DFT results

crystal, case, functional, remark, total EI cross section (8 eV) [Å²], total EI cross section (10 eV) [Å²], total EI cross section (12 eV) [Å²], total EI cross section (15 eV) [Å²], total EI cross section (20 eV) [Å²], total EI cross section (30 eV) [Å²]
gaseous Rh(acac)2, name: bis(acetylacetonato)rhodium, binary-encounter-Bethe (BEB) theory on Hartree-Fock orbitals with an ωB97M-V threshold, not checked against measurements; Hartree-Fock's electronic state may differ from DFT's, 0.0366, 0.556, 1.39, 3.58, 9.75, 20.0
gaseous HfBr(NMe2), name: bromo(dimethylamido)hafnium, binary-encounter-Bethe (BEB) theory on Hartree-Fock orbitals with an ωB97M-V threshold, not checked against measurements; Hartree-Fock's electronic state may differ from DFT's; the spin-orbit correction may lower a closed shell slightly too much, 0.508, 1.40, 2.53, 4.80, 8.46, 13.1
gaseous SiF, name: fluorosilylidyne radical, binary-encounter-Bethe (BEB) theory on Hartree-Fock orbitals with an ωB97M-V threshold, not checked against measurements, 0.156, 0.573, 0.928, 1.53, 2.39, 3.61
gaseous RuMe, name: methylruthenium, binary-encounter-Bethe (BEB) theory on Hartree-Fock orbitals with an ωB97M-V threshold, not checked against measurements; Hartree-Fock's electronic state may differ from DFT's, 0.0731, 0.503, 1.23, 2.63, 4.82, 7.45
gaseous GeHEt2, name: diethylhydridogermanium, binary-encounter-Bethe (BEB) theory on Hartree-Fock orbitals with an ωB97M-V threshold, not checked against measurements, 0.116, 0.512, 1.09, 2.53, 5.97, 10.9
gaseous Nb(NtBu)(NEt2)2, name: (tert-butylimido)bis(diethylamido)niobium, binary-encounter-Bethe (BEB) theory on Hartree-Fock orbitals with an ωB97M-V threshold, not checked against measurements; Hartree-Fock's electronic state may differ from DFT's, 0.412, 1.09, 2.44, 5.91, 15.0, 28.8
gaseous CdH, name: cadmium monohydride, binary-encounter-Bethe (BEB) theory on Hartree-Fock orbitals with an ωB97M-V threshold, not checked against measurements, 0.105, 0.541, 1.07, 1.89, 2.80, 4.12
gaseous ZrF2(OH), name: difluoro(hydroxo)zirconium, binary-encounter-Bethe (BEB) theory on Hartree-Fock orbitals with an ωB97M-V threshold, not checked against measurements; Hartree-Fock's electronic state may differ from DFT's, 0.0589, 0.336, 0.581, 0.931, 2.06, 4.24
gaseous GaMe(NiPr2), name: (diisopropylamido)(methyl)gallium, binary-encounter-Bethe (BEB) theory on Hartree-Fock orbitals with an ωB97M-V threshold, not checked against measurements, 0.182, 0.663, 1.34, 3.15, 8.38, 16.1
gaseous SiMe(NMe2)3, name: tris(dimethylamino)(methyl)silane, binary-encounter-Bethe (BEB) theory on Hartree-Fock orbitals with an ωB97M-V threshold, not checked against measurements, 0.00538, 0.508, 1.39, 3.40, 9.42, 18.8
gaseous SiMe2(iPr), name: isopropyldimethylsilicon, binary-encounter-Bethe (BEB) theory on Hartree-Fock orbitals with an ωB97M-V threshold, not checked against measurements, 0.230, 0.657, 1.17, 2.57, 6.60, 12.3
gaseous NbMe3, name: trimethylniobium, binary-encounter-Bethe (BEB) theory on Hartree-Fock orbitals with an ωB97M-V threshold, not checked against measurements; Hartree-Fock's electronic state may differ from DFT's, 0.166, 0.542, 1.35, 2.99, 6.56, 11.0
gaseous ZrS, name: zirconium monosulfide, binary-encounter-Bethe (BEB) theory on Hartree-Fock orbitals with an ωB97M-V threshold, not checked against measurements; its ionization threshold is unsure; Hartree-Fock's electronic state may differ from DFT's; a ground state's spin is unsure; spin-contaminated, 0.517, 1.65, 3.46, 5.69, 8.12, 10.4
gaseous Ti(SH), name: (sulfanyl)titanium, binary-encounter-Bethe (BEB) theory on Hartree-Fock orbitals with an ωB97M-V threshold, not checked against measurements; its ionization threshold is unsure; Hartree-Fock's electronic state may differ from DFT's, 0.436, 1.15, 2.26, 3.88, 5.94, 8.01
gaseous Rh(NH2)2, name: diamidorhodium, binary-encounter-Bethe (BEB) theory on Hartree-Fock orbitals with an ωB97M-V threshold, not checked against measurements; its ionization threshold is unsure; Hartree-Fock's electronic state may differ from DFT's, 0.00223, 0.202, 0.679, 1.96, 4.15, 7.26
gaseous RhCp(NMe3), name: (cyclopentadienyl)(trimethylamine)rhodium, binary-encounter-Bethe (BEB) theory on Hartree-Fock orbitals with an ωB97M-V threshold, not checked against measurements; Hartree-Fock's electronic state may differ from DFT's, 0.682, 1.88, 3.36, 5.95, 11.5, 19.8
gaseous Rh(NMe2)3, name: tris(dimethylamido)rhodium, binary-encounter-Bethe (BEB) theory on Hartree-Fock orbitals with an ωB97M-V threshold, not checked against measurements; Hartree-Fock's electronic state may differ from DFT's, 0.287, 0.949, 2.16, 4.49, 10.4, 19.4
gaseous Ti(OtBu)3, name: tris(tert-butoxo)titanium, binary-encounter-Bethe (BEB) theory on Hartree-Fock orbitals with an ωB97M-V threshold, not checked against measurements; Hartree-Fock's electronic state may differ from DFT's, 0.0992, 0.253, 0.621, 3.05, 11.2, 23.9
gaseous Mo(C2H4)(CO)3, name: tricarbonyl(ethylene)molybdenum, binary-encounter-Bethe (BEB) theory on Hartree-Fock orbitals with an ωB97M-V threshold, not checked against measurements; Hartree-Fock's electronic state may differ from DFT's, 0.0735, 0.893, 1.88, 3.38, 6.53, 12.1
gaseous Mn2(CO)10, name: dimanganese decacarbonyl, binary-encounter-Bethe (BEB) theory on Hartree-Fock orbitals with an ωB97M-V threshold, not checked against measurements; its ionization threshold is unsure; Hartree-Fock's electronic state may differ from DFT's, 0.00811, 0.358, 0.785, 1.86, 5.00, 14.3
gaseous IrCp(CO)(CNMe), name: carbonyl(cyclopentadienyl)(methyl isocyanide)iridium, binary-encounter-Bethe (BEB) theory on Hartree-Fock orbitals with an ωB97M-V threshold, not checked against measurements; Hartree-Fock's electronic state may differ from DFT's, 0.375, 1.09, 2.49, 4.76, 9.53, 17.2
gaseous As(NMe2)2, name: bis(dimethylamido)arsenic, binary-encounter-Bethe (BEB) theory on Hartree-Fock orbitals with an ωB97M-V threshold, not checked against measurements, 0.333, 0.874, 1.69, 3.36, 7.32, 13.4
gaseous P(SH)2, name: bis(sulfanyl)phosphorus, binary-encounter-Bethe (BEB) theory on Hartree-Fock orbitals with an ωB97M-V threshold, not checked against measurements, 0.0938, 0.454, 1.20, 2.88, 5.73, 9.19
gaseous Mn(MeCp), name: (methylcyclopentadienyl)manganese, binary-encounter-Bethe (BEB) theory on Hartree-Fock orbitals with an ωB97M-V threshold, not checked against measurements; Hartree-Fock's electronic state may differ from DFT's, 0.390, 1.54, 2.73, 4.35, 7.67, 12.5
gaseous HfCl2Br, name: bromodichlorohafnium, binary-encounter-Bethe (BEB) theory on Hartree-Fock orbitals with an ωB97M-V threshold, not checked against measurements; Hartree-Fock's electronic state may differ from DFT's, 0.00395, 0.260, 0.502, 2.23, 5.92, 10.3
gaseous Ru(EtCp)(dmpd), "name: (2,4-dimethylpentadienyl)(ethylcyclopentadienyl)ruthenium (DER)", binary-encounter-Bethe (BEB) theory on Hartree-Fock orbitals with an ωB97M-V threshold, not checked against measurements; Hartree-Fock's electronic state may differ from DFT's, 0.310, 1.23, 3.07, 6.54, 14.5, 26.4
gaseous Ru(C6H6)(C4H6), name: (benzene)(butadiene)ruthenium, binary-encounter-Bethe (BEB) theory on Hartree-Fock orbitals with an ωB97M-V threshold, not checked against measurements; Hartree-Fock's electronic state may differ from DFT's, 0.329, 1.23, 2.83, 5.85, 11.5, 20.0
gaseous HfCpF, name: (cyclopentadienyl)fluorohafnium, binary-encounter-Bethe (BEB) theory on Hartree-Fock orbitals with an ωB97M-V threshold, not checked against measurements; its ionization threshold is unsure; Hartree-Fock's electronic state may differ from DFT's; spin-contaminated, 0.413, 1.29, 2.55, 4.11, 7.18, 11.7
gaseous MoCp(CO)2, name: dicarbonyl(cyclopentadienyl)molybdenum, binary-encounter-Bethe (BEB) theory on Hartree-Fock orbitals with an ωB97M-V threshold, not checked against measurements; its ionization threshold is unsure; Hartree-Fock's electronic state may differ from DFT's, 0.111, 0.879, 2.21, 4.02, 7.88, 14.2
gaseous Al(NEtMe2), name: (ethyldimethylamine)aluminium, binary-encounter-Bethe (BEB) theory on Hartree-Fock orbitals with an ωB97M-V threshold, not checked against measurements, 3.34, 4.96, 6.21, 7.77, 10.9, 15.2
gaseous Rh(NMe2)2, name: bis(dimethylamido)rhodium, binary-encounter-Bethe (BEB) theory on Hartree-Fock orbitals with an ωB97M-V threshold, not checked against measurements; its ionization threshold is unsure; Hartree-Fock's electronic state may differ from DFT's, 0.141, 0.545, 1.34, 3.22, 7.52, 14.0
gaseous HfMe(OMe), name: methoxo(methyl)hafnium, binary-encounter-Bethe (BEB) theory on Hartree-Fock orbitals with an ωB97M-V threshold, not checked against measurements; Hartree-Fock's electronic state may differ from DFT's, 0.744, 1.73, 2.63, 4.11, 6.71, 10.1